Calculated properties

SiO₂(101) (α-cristobalite, 4.9 single silanols/nm²), band of the antisymmetric deformation of CH3 bonded to O (4 modes per cell) at the reacting site after the step O-Hf(OMe)3* + H2O → O-Hf(OH)(OMe)2* + MeOH (earlier: Hf(OMe)4 monomer binds at O-H and loses OMe as MeOH), A_cell = 1.6 nm² / PBEsol (remark: not checked against measurements; the product may have lower forms) / infrared intensity per cell for polarization perpendicular to the surface: 4.9 km/mol